First-principles data

compound	case	functional	remark	result
SiO2(101) (α-cristobalite, 4.9 single silanols/nm²)	reaction O-SiHMe2* + H → O-SiHMe(CH2)* + H2 (hydrogen abstraction by a radical; following O-H* + SiH2Me2 → O-SiHMe2* + H2; the grafted Si is bonded to one O of the surface), simulation box cross-sectional area: 1.63 nm2	transition-state theory on rev-vdW-DF2//r²SCAN+rVV10	not checked against measurements	log10(r/s⁻¹) per free site from the gas at 1 Torr and 100 °C 4.5; log10(r/s⁻¹) per free site from the gas at 1 Torr and 200 °C 4.7; log10(r/s⁻¹) per free site from the gas at 1 Torr and 300 °C 4.8; log10(r/s⁻¹) per free site from the gas at 1 Torr and 400 °C 4.9
amorphous InGaZnO4	O atom (bonded to 1 In, 1 Ga and 1 Zn; 3.54 Å from the defect) at interstitial H (charge +1; as a hydroxyl; nearest metals Ga at 2.5 Å, Zn at 2.5 Å, Zn at 2.7 Å, Ga at 2.8 Å and Ga at 3.0 Å)	DFT (r2SCAN)	such values missed their lab check; a learned potential made the glass; includes a lasting rearrangement of the glass	¹⁷O quadrupolar coupling constant C_Q 5.60 MHz; asymmetry ηQ of the quadrupole coupling tensor 0.88
hydroxylated m-HfO2(-111) slab with 2.3 singly coordinated and 2.3 bridge-bonded OH groups per nm² of surface	C atom (in C6H17HfN2O; bonded to 2 H, N and C; one of 2 alike) of the adsorbed product of the step O-Hf(NEtMe)3* + H2O → O-Hf(NEtMe)2(OH)* + HNEtMe (earlier: Hf(NEtMe)4 binds at O-H and loses NEtMe as HNEtMe), 0.76 nm⁻² coverage	HSE06 ΔSCF on r²SCAN+rVV10 geometries	its lab check passed, but had no case like this; the product may have lower forms	C 1s BE (vs. E_vac of the adsorbate-free surface, one-point calibration to experiment) 290.81 eV
CH2C(O)NC* dissociation to CHC(O)NC* + H* at the (10-15) surface of ruthenium	-	harmonic transition-state theory on r²SCAN+rVV10//rev-vdW-DF2	the same calculation in rev-vdW-DF2 missed its lab check on barriers	200 °C forward rate constant, log10(k/s⁻¹) 6.5; 300 °C forward rate constant, log10(k/s⁻¹) 7.6; 400 °C forward rate constant, log10(k/s⁻¹) 8.4; log10 of the backward rate constant in site⁻¹ s⁻¹ at 300 °C and unit coverages 7.6
Si(100)-(2×1), with one H on each dimer atom	reaction HfCp2Me2 → Hf(C5H5)2Me* + Me* (opening one of the surface's Si-Si bonds; HfCp2Me2 = bis(cyclopentadienyl)dimethylhafnium), 1.18 nm² cell	optB88-vdW//r²SCAN+rVV10	r2SCAN+rVV10 missed its lab check on barriers; a lower path may exist	activation energy Ea referenced to the adsorbed state 2.04 eV; transition-state energy relative to the separated reactants 1.33 eV